Calculated properties

PBE0-1/3 run on Ba2InRh3O8 (space group R3m, #160) finished: calculated E_gap = 4.57 eV